crystal, system, functional, remark, result
clean Co(0001), "reaction Hf(NMe2)4 → C8H23HfN4* + H* (by C-H scission; Hf(NMe2)4 = tetrakis(dimethylamido)hafnium) at a full inhibitor layer of 3-hexyne (bound by hexyne → C6H9* + ½ H2; 3.4 per nm²), less one molecule per cell,, 1.47 nm² cell", r2SCAN+rVV10, -, Bader charge of the reacting Co atom at the transition state 0.09 e; Bader charge of the reacting C atom at the transition state 0.34 e; Bader charge of the reacting H atom at the transition state -0.17 e
"model of the native oxide film on cobalt, wurtzite CoO(0001) with bridging OH at a surface density of 5.7 nm⁻²", "reaction [C2H3O2]* + Hf(NMe2)4 → NMe2* + [C2H3O2]Hf(NMe2)3* (Hf(NMe2)4 = tetrakis(dimethylamido)hafnium) at a full inhibitor layer of acetic acid (bound by AcOH + OH* → C2H3O2* + H2O; 5.7 per nm²), less one molecule per cell,, 1.40 nm² cell", r2SCAN+rVV10, other bonds change too, Bader charge of the reacting Co atom at the transition state 1.29 e; Bader charge of the reacting O atom at the transition state -1.31 e; Bader charge of the reacting Hf atom at the transition state 2.56 e; Bader charge of the reacting N atom at the transition state -1.17 e